Computed values

Crystal	Method	Result
CdTe(100) [F-43m] covered by LaBi(100) [Fm-3m]	r2SCAN+rVV10	shortest nearest-neighbor distance across the interface 3.19 angstrom; interface dipole barrier -0.721 eV
Bi<sub>2</sub>Se<sub>3</sub>O<sub>10</sub>(110) [C2/c] covered by CuS(0001) [P6<sub>3</sub>/mmc]	r2SCAN+rVV10	shortest nearest-neighbor distance across the interface 2.05 angstrom